Formula	System	Theory	Remark	Result
wurtzite AlN doped with 25% In on the cation sites	σ = 0, single SQS configuration, Al₃₆In₁₂N₄₈	HSE06 on r²SCAN+rVV10 geometries	this method missed its lab check	theoretical band gap (counting any defect levels) 3.70 eV
ferroelectric Pca21-phase Hf₀.₅Zr₀.₅O₂ with uncompensated V_O (3.12% of O sites)	stress-free, single Hf₁₆Zr₁₆O₆₂ special quasirandom structure, collective polarization reversal through the nonpolar tetragonal intermediate	HSE06 on r²SCAN+rVV10 geometries	-	theoretical band gap (at the transition state) 1.99 eV
monolayer ZrSe2 on a polar monolayer of α-In2Se3-type In2S3	1×1 on 1×1 cells, the polar layer strained to fit, the polar layer's dipole away from ZrSe2, which lies on its sixfold side	HSE06 on r²SCAN+rVV10 geometries	not checked against measurements	theoretical band gap 0.77 eV
perovskite SrTiO3	(110) film clamped to the lattice of LaNiO3, space group Imm2	HSE06 on r²SCAN+rVV10 geometries	not checked against measurements	theoretical band gap 3.51 eV
polar orthorhombic (Pca21) Hf₀.₅Zr₀.₅O₂ with Mg on 3.12% of the cation sites and compensating vacancies on 1.56% of the O sites	(111) film, -2% biaxial strain, one Zr₁₆Hf₁₅MgO₆₃ SQS	HSE06 on r²SCAN+rVV10 geometries	not checked against measurements	theoretical band gap (counting any defect levels) 5.29 eV
ZrO₂ in the tetragonal P42/nmc structure with Gd replacing 6.25% of the cations, charge-balanced by vacancies on 1.56% of the O sites	-1% biaxial strain relative to the polar phase's (111) plane, lowest-energy orientation for this phase, one Zr₃₀Gd₂O₆₃ SQS cell	HSE06 on r²SCAN+rVV10 geometries	not checked against measurements; 4f levels left out	theoretical band gap (counting any defect levels) 5.65 eV
rutile TiO₂ supercell (8 formula units) containing 1 interstitial H plus 1 Nd substituting for Ti	most stable configuration found, fully relaxed cell, P1 symmetry	HSE06 on r²SCAN+rVV10 geometries	not checked against measurements; the rutile cell is partly reconstructed; 4f levels left out	theoretical band gap 3.98 eV
6-layer MoS₂ with AbA BcB CaC AbA BcB CaC stacking	bottom-up stacking notation, uppercase anions	optB86b-vdW	not checked against measurements	theoretical band gap 0.87 eV
O-deficient, Yb-doped monoclinic HfO₂ (P21/c), 6.25% of cation sites holding Yb and 1.56% of O sites empty for charge neutrality	σ = 0, single SQS configuration, Hf₃₀Yb₂O₆₃	HSE06 on r²SCAN+rVV10 geometries	not checked against measurements; 4f levels left out	theoretical band gap (counting any defect levels) 5.14 eV
tetragonal (P42/nmc) ZrO2 with La on 6.25% of the cation sites and compensating vacancies on 1.56% of the O sites, with the dopants filling adjacent cation planes in turn, normal to the polar phase's b axis	stress-free, Zr30La2O63 cell	HSE06 on r²SCAN+rVV10 geometries	not checked against measurements	theoretical band gap (counting any defect levels) 5.50 eV
polar orthorhombic (Pca21) ZrO₂ with Pb on 9.38% of the cation sites and compensating vacancies on 4.69% of the O sites	σ = 0, single SQS configuration, Zr₂₉Pb₃O₆₁	DFT (LDA)	not checked against measurements	theoretical band gap (counting any defect levels) 2.71 eV
wurtzite GaN with B on 8.33% of the cation sites	(0001) film at -1% biaxial strain, one quasi-random Ga44B4N48 cell	HSE06 on r²SCAN+rVV10 geometries	this method missed its lab check	theoretical band gap (counting any defect levels) 3.54 eV
monoclinic P21/c HfO₂ doped with 6.25% Ti on the cation sites	+2% biaxial strain relative to the polar phase's (111) plane, lowest-energy orientation for this phase, one Hf₃₀Ti₂O₆₄ SQS cell	HSE06 on r²SCAN+rVV10 geometries	not checked against measurements	theoretical band gap (counting any defect levels) 4.86 eV
antipolar orthorhombic (Pbca) ZrO2 with Y on 3.12% of the cation sites and F on 1.56% of the anion sites	stress-free, one quasi-random Zr31YO63F cell	DFT-PBEsol	not checked against measurements	theoretical band gap (counting any defect levels) 3.80 eV
wurtzite Al₀.₆₇Sc₀.₃₃N doped with 8.33% La on the cation sites	σ = 0, single SQS configuration, Al₂₈Sc₁₆La₄N₄₈	HSE06 on r²SCAN+rVV10 geometries	this method missed its lab check	theoretical band gap (counting any defect levels) 3.81 eV
zinc blende Al0.75Sc0.25N with B on 8.33% of the cation sites	stress-free, one quasi-random Al32Sc12B4N48 cell	r²SCAN+rVV10	the same calculation in HSE06 missed its lab check	theoretical band gap (counting any defect levels) 2.43 eV
wurtzite Al₀.₇₅Sc₀.₂₅N alloyed with Ca at 4.17% of the metal sites and O at 4.17% of the non-metal sites	σ = 0, single SQS configuration, Al₃₄Sc₁₂Ca₂N₄₆O₂	DFT-PBEsol	the same calculation in HSE06 missed its lab check	theoretical band gap (counting any defect levels) 3.07 eV
polar orthorhombic (Pca21) HfO₂ with Dy on 6.25% of the cation sites and compensating vacancies on 1.56% of the O sites	all stresses relaxed to zero, one SQS model Hf₃₀Dy₂O₆₃, homogeneous (not domain-wall) switching with polar and spacer layers swapped	HSE06 on r²SCAN+rVV10 geometries	another path to the same state is lower; 4f levels left out	theoretical band gap (at the transition state) 5.10 eV
antipolar Pbca phase of Hf₀.₅Zr₀.₅O₂ with 6.25% Si substitution on the cation sublattice	σ = 0, single SQS configuration, Hf₁₅Zr₁₅Si₂O₆₄	DFT-r2SCAN	not checked against measurements	theoretical band gap (counting any defect levels) 4.16 eV
tetragonal polymorph of Hf₀.₅Zr₀.₅O₂ (P42/nmc) with 9.38% of its cation sites taken by Ga and 9.38% by V	σ = 0, single SQS configuration, Hf₁₃Zr₁₃Ga₃V₃O₆₄	DFT-HSE06	not checked against measurements; the tetragonal cell is distorted, and is tetragonal only on average	theoretical band gap (counting any defect levels) 3.82 eV
wurtzite Al₀.₈₃Sc₀.₁₇N doped with 16.7% Y on the cation sites	cell relaxed to zero stress, single Al₃₂Sc₈Y₈N₄₈ SQS, lowest-energy polarization inversion path found with no imposed uniformity, 48 f.u.	HSE06 on r²SCAN+rVV10 geometries	-	theoretical band gap (at the transition state) 3.87 eV
4H-CdSnO₃	P31c, stress-free	HSE06 on r²SCAN+rVV10 geometries	not checked against measurements; the 4H hexagonal cell's phonons weren't tested	theoretical band gap 2.52 eV
trilayer MoSe₂–WSe₂–MoSe₂ stacked AbA–BcB–AbA from the bottom up	stacking written from the bottom layer up, anion sites capitalized, lattice mismatch fully accommodated by strain	DFT (LDA)	not checked against measurements	theoretical band gap 0.96 eV
w-AlN with 12.5% Si and 4.17% compensating vacancies on the cation sublattice	σ = 0, single SQS configuration, Al₄₀Si₆N₄₈	HSE06 on r²SCAN+rVV10 geometries	this method missed its lab check	theoretical band gap (counting any defect levels) 4.19 eV